{"formula": "tetragonal cobalt monosulfide (CoS)", "sg": "P4/nmm, no. 129", "xc": "HISS", "theoretical bandgap [eV]": 0.00}
{"formula": "rhombohedral ScGeSe3", "sg": "R-3, no. 148", "xc": "GW (G0W0 from HSE06)", "theoretical bandgap [eV]": 2.38}
{"formula": "tetragonal Ti2MoSi", "sg": "P4_2/mmc, no. 131", "xc": "BEEF-vdW", "theoretical bandgap [eV]": 0.00}
{"formula": "Ca2Ta2O7", "sg": "Fd-3m", "xc": "r²SCAN", "theoretical bandgap [eV]": 2.77}
{"formula": "orthorhombic IrCrO4", "sg": "Cmmm, no. 65", "xc": "HSE06", "remark": "doubtful", "theoretical bandgap [eV]": 0.00}
{"formula": "rhombohedral Al4PAsSb2", "sg": "R3m, no. 160", "case": "+3.6% [1-100]/[11-20] shear strain", "xc": "CAM-B3LYP+SOC", "theoretical bandgap [eV]": 3.54}
{"formula": "Cs2PbCl2At2", "sg": "I4/mmm", "case": "-1% uniaxial strain along [110]", "xc": "B3LYP", "theoretical bandgap [eV]": 3.48}
{"formula": "cubic Sr2RuH6", "sg": "Fm-3m, no. 225", "case": "(001) in-plane biaxial strain of +2%", "xc": "DD-r²SCANH", "theoretical bandgap [eV]": 4.64}
{"formula": "trigonal AlB2P3", "sg": "P3m1, no. 156", "case": "lattice fixed to that of AlB2As3", "xc": "WC", "theoretical bandgap [eV]": 0.73}
{"formula": "hexagonal AlB2N3", "sg": "P6_3mc, no. 186", "case": "pressurized to 8 GPa", "xc": "HSE06", "theoretical bandgap [eV]": 5.26}
{"formula": "monoclinic In4SnO8", "sg": "C2/m, no. 12", "case": "uniaxial strain ∥ [001]: -2.4%", "xc": "DD-RSH-CAM", "theoretical bandgap [eV]": 4.12}
{"formula": "monoclinic PdGeS4", "sg": "P2/m, no. 10", "xc": "HSE06", "theoretical bandgap [eV]": 1.01}